{"formula": "BaY2O2", "sg": "I4/mmm, #139", "xc": "HISS", "near-Fermi-level density of states (DOS, window half-width ≈ 0.2 eV) [states/eV per atom]": 0.373, "Hill shear modulus [GPa]": 19.97, "E_Hill [GPa]": 50.76, "elastic constant C11 [GPa]": 87.15, "elastic constant C12 [GPa]": 17.03, "elastic constant C13 [GPa]": 17.07}
{"formula": "Zr2InN", "sg": "R-3m", "xc": "r2SCAN", "near-Fermi-level density of states (DOS, window half-width ≈ 0.2 eV) [states/eV per atom]": 0.441, "⟨vF⟩ [10⁵ m/s]": 3.943}